First-principles data

Co on Si's site near the interface of pseudomorphic Si0.75Ge0.25 on Si(001), 2.1 Å into the Si0.75Ge0.25 from interface 1, at a site bonded to 4 Si
functional: r2SCAN
remark: one site in one model
thermodynamic charge transition level ε(0/-1) referenced to the Si0.75Ge0.25 valence band maximum: 0.26 eV